Simulation summary

hexagonal Ag₅Cu(112̄1) surface [P6̄2m] by the study of adsorption in HSE06+D4 (starting from r2SCAN's structures) (remark: on one of two sides that nearly tie) → adsorption energy ΔE_H calculated with HSE06+D4 -0.08 eV, E_ads(H) − E_ads(CO) (HSE06+D4) 0.78 eV
tetragonal Si₇Tc₄Ti₄(210) surface [I4/mmm] by r²SCAN → E_surf 2.14 J m⁻²
tetragonal Cl₂DyLaO₂ [P4/nmm] by r2SCAN+rVV10 → bulk modulus B 88 GPa
rhombohedral Ca₃MoO₆ [R3] by r2SCAN+U → clamped-ion dielectric permittivity ε(∞) 4.13, lowest optical phonon frequency ω_opt(Γ) 165 cm^-1, wavenumber of the highest vibrational mode at the Brillouin zone center with TO–LO splitting 781 cm^-1